rearranged amorphous Si3N4 with NH2 and NH groups, one impact of a neutral 50 eV Ar atom, polar angle 75° from the surface normal, flight line 0.93 Å from H 0.8 Å down from the top and 1.55 Å from N 1.4 Å down from the top, slab temperature 0 K, depth = distance below the highest host atom, negative if above by r²SCAN molecular dynamics (remark: one trajectory, not a mean; a learned potential made the glass) -> ΔPE at 22.6 fs 6.96 eV, ΔPE at 27.2 fs 5.74 eV, ΔPE at 54.4 fs 4.35 eV, ΔPE at 81.6 fs 3.81 eV, ΔPE at 108.7 fs 4.37 eV, ΔPE at 135.8 fs 3.88 eV
adsorbed N2H4 on Rh(111) with preadsorbed CO at 9.9 per nm², surface cell area 1.01 nm² by r²SCAN+rVV10//rev-vdW-DF2 (remark: the same calculation in rev-vdW-DF2 missed its lab check on clean surfaces; the slab's lower magnetic state isn't used) -> adsorption energy E_ads (negative = bound) -2.40 eV, change in adsorbate binding energy from the clean surface (positive = weakened, negative = strengthened) -0.64 eV
zinc-blende AlP, Se_P by HSE06 + a hydrogenic model with r²SCAN's band mass (remark: this method missed its lab check) -> (+/0) thermodynamic transition level above the valence band edge 2.23 eV, (+/0) thermodynamic transition level below the conduction band edge 0.05 eV
SiHCl3 on the Si-terminated (110) surface of Mo3Si precovered with 8.9 Cl/nm², surface cell area 1.35 nm² by RPBE//rev-vdW-DF2 (remark: the same calculation in rev-vdW-DF2 missed its lab check on clean surfaces; it binds differently on the clean surface) -> change in adsorbate binding energy from the clean surface (positive = weakened, negative = strengthened) -0.09 eV